formula & symmetry & system & theory & remark & result \\
\hline
SnVGe2 & Pmm2 & on the lattice of SnSiGe2 & GGA-PBEsol & doubtful & net magnetic moment 0.25 μB/atom \\
rhombohedral YSc$_{3}$Al$_{4}$N$_{8}$ & No. 166 & - & GGA-PBE & - & calculated smallest direct gap 0.726 eV \\
monoclinic ReGe$_{2}$ & No. 12 & - & GGA-PBEsol & - & volume 15.8 Å³/atom \\
monoclinic SnSi$_{5}$ & No. 12 & ε$_{biax}$ = +1.5% in the (100) plane & GFN1-xTB (tight binding) & - & energy relative to the unstrained cell 4.831 meV/atom; mean in-plane stress, positive in tension 2.192 GPa \\